HSE06 run on C1 Si1 (No. 12), ε_[100] = -2.4%, uniaxial finished: computed direct gap Eg,dir = 1.528 eV, ΔE vs. the undeformed cell = 8.710 meV atom⁻¹, uniaxial stress (+ tensile, − compressive) = -10.90 GPa; vs experiment: unstrained C1 Si1 (3C, F-43m): smallest direct gap 6.0 eV (298 K)
PBEsol run on Ba3BeN2O (P4/mmm) finished: C13 = 43.87 GPa, C33 = 149.8 GPa, C44 = 5.91 GPa, Poisson's ratio (Voigt–Reuss–Hill average) = 0.371
N12 run on VNi6Bi (P4/mmm), -1% biaxial strain in the (001) plane (remark: doubtful: the average over energy may be far from the value at the Fermi level itself, and can even change the other way) finished: D(E) averaged from about 0.2 eV below to about 0.2 eV above EF = 0.795 states/eV per atom
SOGGA run on In1 Zn2 Zr3 (No. 123) finished: D(E) averaged from about 0.4 eV below to about 0.4 eV above EF = 0.787 states/eV per atom
r2SCAN0 run on Al3 Bi1 P2 (No. 115) finished: computed electronic band gap = 1.53 eV
MN12-SX run on Al1 Ga1 N2 (No. 59), (100) biaxial strain, ε∥ = -3%, ε⊥ = 0 finished: computed electronic band gap = 4.32 eV
r2SCAN run on Si3 Sr1 Zn4 (No. 123) finished: volume per atom = 18.1 A^3/atom
r2SCAN run on K3NaN4Cl2 (Cm) finished: D(E) averaged from about 0.2 eV below to about 0.2 eV above EF = 0.524 states/eV per atom
PBEsol run on Cl6 Ga1 In2 Na1 (No. 148) finished: CBM effective mass = 0.88 m₀
r2SCAN run on AuRhS2 (R-3m) finished: C13 = 92.08 GPa, C33 = 328.1 GPa, C44 = 19.95 GPa, Poisson's ratio (Voigt–Reuss–Hill average) = 0.357, vL (polycrystal) = 4.552 km/s, transverse wave speed cT in a polycrystalline solid = 2.144 km/s
PBEsol run on B4 Cr1 (No. 71), under uniaxial strain of +1.6% in the [100] direction, other dimensions fixed finished: minimum optical phonon frequency ω_min at the Γ point (imaginary modes negative) = 393.9 cm-1
PBEsol run on Pt1 Si2 (No. 225) finished: resistivity ρ at 300 K = 21.5 μΩ cm
PET-MAD-S 1.6 (machine-learned potential) run on Br5 Cs2 I1 Ti1 (No. 107) finished: C44 = 7.87 GPa, Poisson's ratio (Voigt–Reuss–Hill average) = 0.300, vL (polycrystal) = 2.070 km/s, transverse wave speed cT in a polycrystalline solid = 1.106 km/s, Debye temperature derived from elastic moduli = 111.0 K
SCAN+rVV10 run on Ag4 La1 Zn1 (No. 65) finished: computed electronic band gap = 0.00 eV
PET-OMAD-S (machine-learned potential) run on Cu4ZrTe4 (I-42m) finished: bulk modulus B = 58 GPa
HISS run on Ge1 H6 Rb2 Si1 (No. 6) finished: computed electronic band gap = 3.24 eV
r2SCAN run on Cd1 Cs1 P1 (No. 129) finished: formation energy from the elements = -0.46 eV atom⁻¹
LDA run on VRh (Pm-3m), on the lattice of VCo (remark: without LO-TO splitting) finished: top zone-centre optical mode = 172 cm-1
PBEsol run on Ba1 Rb2 Sn2 Te4 (No. 12) finished: Debye temperature derived from elastic moduli = 138.6 K
r2SCAN+D3(BJ)-ATM run on In1 La1 O1 Y2 (No. 123), at the lattice parameters of Y2ScInO finished: computed electronic band gap = 0.00 eV
r2SCAN+D3(BJ) run on As2 Br2 O6 Ti1 (No. 147) (remark: doubtful: the cells may differ in a second way, such as a distortion that only some of them made, so their differences needn't come from the stated change) finished: computed direct gap Eg,dir = 2.418 eV
HSE03 run on C1 N5 Nb1 Ti5 (No. 156) finished: D(E) averaged from about 0.4 eV below to about 0.4 eV above EF = 0.305 states/eV per atom
rVV10 run on Ge3 S2 Se6 Sn1 (No. 6) finished: minimum optical phonon frequency ω_min at the Γ point (imaginary modes negative) = 23.72 cm-1
LAK run on CsNaCd2Sb2 (P-3m1) (remark: doubtful: it includes the strain energy of another functional's geometry) finished: formation energy from the elements = -0.46 eV atom⁻¹